DFT results

Crystal & Space group & Case & Theory & Remark & Result \\
\hline
(010)-oriented ScCu$_{2}$AlO$_{4}$ surface & No. 12 & slab thickness = 4.5 Å & DFT (LDA) & - & ionization energy 4.71 eV \\
hafnium orthosilicate (HfSiO$_{4}$) & No. 31 & (100) surface plane, slab thickness = 7.5 Å & DFT (r2SCAN) & doubtful: it includes the strain energy of another functional's geometry & surface energy 1.16 J/m2 \\